Calculated properties

GGA-PBEsol run on NiPdPt2Si4 [No. 6] finished: shortest distance from Si to its first shell of neighbours = 2.335 Å, longest distance from Si to its first shell of neighbours = 2.707 Å
GGA-PBEsol run on Al2CdSe2Te2 [No. 5] finished: lattice constant a = 8.303 Å, lattice constant b = 11.15 Å, lattice constant c = 5.935 Å, density = 4.814 g/cm³, mean distance to the nearest neighbour = 2.513 Å, β of the conventional cell = 133.3 °
GGA-PBEsol run on Al2Ga5InN8 [No. 119], -0.5% biaxial strain parallel to (001) finished: volume = 11.6 Å³ per atom
GGA-PBE run on Si3P4 [P63/m], at 4 GPa finished: change in volume = -4.723 %